DFT results

Calculations on neutral v_La in lanthanum ruthenium rhodium arsenide LaRuRhAs2 (I-4m2) (25-atom supercell, referenced to the pure elements) with DFT-r2SCAN yield a formation energy of 3.30 eV.
Calculations on neutral v_Sr in Sr2Pd4Ga3Al intermetallic (P-4m2) (40-atom supercell, referenced to the pure elements) with MS-B86bl (remark: doubtful: it includes the strain energy of another functional's geometry) yield a formation energy of 3.06 eV.
With SCAN+rVV10, we obtain for Sc_Zn in Cu2ZnSnS4 (CZTS) (I-4) (1 out of 4) (remark: doubtful: it includes the strain energy of another functional's geometry) a substitution energy of -1.62 eV.
With DFT-r2SCAN, we obtain for the cobalt aluminum germanide CoAlGe (P4/nmm) a volume of 14.1 Å³ per atom.
With MACE-MPA-0 (machine-learned potential), we obtain for the (110) surface of SnGe2Si2 (C2/m) (8.0 Å film, hydrogen-capped) a surface energy relative to the bulk and H2 molecules of 0.257 J/m².
Calculations on a sheet of Hf3VS2Se6 (Cm) (1 layer) with HISS yield a magnetic moment of 0.08 μB per atom.
Calculations on neutral v_Pt (site 3 of 4) in Zr2MnPt9 intermetallic (P4/mmm) (24-atom supercell) with HISS yield a net spin moment of the cell of 10.68 μB and a largest spin moment on one atom of 4.531 μB.
With PBEsol+DMFT, we obtain for the tantalum chromium gallium carbide TaCrGaC (P-6m2) a largest lasting moment of a d shell in the paramagnet of 0.684 μB and a largest instantaneous moment of a d shell of 2.084 μB.
Calculations on the (100) surface of LaIr2Al2 (P4/nmm) (8.5 Å film) with DFT-HSE06 yield a work function of 3.95 eV.
With DD-r2SCANH, we obtain for the strontium tin iodide Sr2SnI6 (R-3m) a calculated widest gap near the Fermi level of 3.275 eV and a calculated gap between filled and empty levels of 3.275 eV.
Calculations on P_N in lithium uranium nitride Li2UN2 (P-3m1) (1 out of 18) with DFT-r2SCAN yield a substitution energy of 1.51 eV.
With DFT-PBEsol, we obtain for Pb8Sn2S5Se5 (P-1) a calculated gap between filled and empty levels of 0.025 eV.
Calculations on Mg3TiNi4 (P4/mmm) with DFT-PBEsol (remark: without LO-TO splitting) yield a highest zone-center phonon of 312 cm⁻¹.
Calculations on Cd4HgSeTe4 (Imm2) with DFT-HSE06 yield a volume of 34.1 Å³ per atom.
With vdW-DF2, we obtain for P_Te (next to 1 Cd and 3 Zn) in magnesium cadmium zinc telluride MgCd2ZnTe4 (R3m) (1 out of 16) a substitution energy of 1.34 eV.
With DFT-PBEsol, we obtain for a neutral Sc-on-Na antisite (site 2 of 2) in Na2LiScCl6 (R3) (40-atom cell) a net spin moment of the cell of 2 μB and a largest spin moment on one atom of 0.537 μB.
Calculations on the strontium copper arsenide SrCuAs (P4/nmm) with DFT-r2SCAN yield a volume of 22.0 Å³ per atom.
Calculations on the magnesium manganese indium sulfide MgMnIn4S8 (R3m) with DFT-PBEsol (remark: not the ground state) yield a density of states within about 0.4 eV of the Fermi level of 0.120 states/eV per atom, a spin polarisation near the Fermi level of 72.22 % and a largest spin moment on one atom of 4.234 μB.
With HSE06+D3(BJ), we obtain for TaVSn2Se8 (P-1) a magnetic moment of 0.16 μB per atom.
Calculations on Ca2Ir2Al intermetallic (Immm) with DFT-r2SCAN yield a lattice constant a of 3.957 Å, a lattice constant b of 5.717 Å, a lattice constant c of 9.056 Å, a density of 7.969 g/cm³, a mean distance to the nearest neighbour of 2.711 Å and a mean distance from Al to its 4 nearest neighbours of 2.515 Å.
Calculations on Hg substituting for Ga (8-fold site) in Zr5Ga4 (P63/mcm) (1 in 16) with r2SCAN+SOC yield a density of states within about 0.4 eV of the Fermi level of 0.840 states/eV per atom.
With r2SCAN+rVV10, we obtain for a neutral Te-on-Pb antisite (site 2 of 4) in Pb7SeTe6 (I4/mmm) (28-atom cell, from the pure elements) (remark: doubtful: it includes the strain energy of another functional's geometry) a formation energy of 1.65 eV.
Calculations on Co2PdNi2 intermetallic (R-3m) with DFT-PBEsol (remark: without LO-TO splitting) yield a highest zone-center phonon of 288 cm⁻¹.
With DFT-HSE06, we obtain for Mg11AuZn2Ga2 intermetallic (P1) (closely spaced dopants) a density of states within about 0.4 eV of the Fermi level of 0.322 states/eV per atom.